When LiPdAl2 (Fm-3m) (at 5 GPa) is calculated with DFT (r2SCAN), the C44 is 117.5 GPa, the Poisson's ratio (Voigt–Reuss–Hill average) is 0.279, the longitudinal sound velocity v_l (polycrystalline) is 6.667 km/s, the aggregate shear-wave velocity V_S is 3.691 km/s and the Debye temperature derived from elastic moduli is 515.6 K.
We ran DFT-PBEsol on Ge1 Si2 Sn1 (P-4m2) and found that its C44 is 55.58 GPa, its Poisson's ratio (Voigt–Reuss–Hill average) is 0.233, its empirical Vickers hardness estimate is 6.821 GPa, its longitudinal sound velocity v_l (polycrystalline) is 5.503 km/s, its aggregate shear-wave velocity V_S is 3.249 km/s and its Debye temperature derived from elastic moduli is 371.5 K.
When Mo1 N3 W2 (P3m1) is calculated with PET-MAD-S 1.6 (machine-learned potential), the C44 is 38.14 GPa.
We ran MACE-MPA-0 (machine-learned potential) on Fe2 Mn3 O5 (R-3m) and found that its C44 is 37.06 GPa, its Poisson's ratio (Voigt–Reuss–Hill average) is 0.389, its longitudinal sound velocity v_l (polycrystalline) is 6.738 km/s, its aggregate shear-wave velocity V_S is 2.877 km/s and its Debye temperature derived from elastic moduli is 429.9 K.
When B1 Cu2 Ga1 Te4 (I-4) is calculated with PET-OMAD-S (machine-learned potential), the C44 is 39.05 GPa, the Poisson's ratio (Voigt–Reuss–Hill average) is 0.298, the longitudinal sound velocity v_l (polycrystalline) is 4.084 km/s, the aggregate shear-wave velocity V_S is 2.191 km/s and the Debye temperature derived from elastic moduli is 252.3 K.
We ran PET-OMat-S (machine-learned potential) on Fe4CoNi5 (P4/mmm) and found that its C44 is 122.3 GPa, its Poisson's ratio (Voigt–Reuss–Hill average) is 0.288, its longitudinal sound velocity v_l (polycrystalline) is 5.790 km/s, its aggregate shear-wave velocity V_S is 3.157 km/s and its Debye temperature derived from elastic moduli is 469.7 K.
We ran PET-OMat-S (machine-learned potential) on Al2 N1 P1 (R3m) and found that its C44 is 55.10 GPa, its Poisson's ratio (Voigt–Reuss–Hill average) is 0.269, its empirical Vickers hardness estimate is 9.092 GPa, its longitudinal sound velocity v_l (polycrystalline) is 8.398 km/s, its aggregate shear-wave velocity V_S is 4.723 km/s and its Debye temperature derived from elastic moduli is 631.4 K.
We ran PET-OMat-S (machine-learned potential) on Al1 In1 S3 (P63/mmc) and found that its C44 is 42.68 GPa.